Calculated properties

According to HSE, the Rh_Al defect in α-alumina (R-3c) (charge -3, spin 1/2, about C1 symmetry) (remark: this charge is never the stable one) has a net spin on all the Al atoms of -0.01 electrons, a net spin on all the O atoms of 0.16 electrons and a net spin on all the Rh atoms of 0.85 electrons. According to r2SCAN on HSE06 geometries, Ga_Al-Zn_Al in AlN (aluminum nitride) (charge 0, spin 1/2, about Cs symmetry) has a net spin on all the Al atoms of 0.00 electrons, a net spin on all the Ga atoms of 0.00 electrons, a net spin on all the N atoms of 0.94 electrons and a net spin on all the Zn atoms of 0.06 electrons.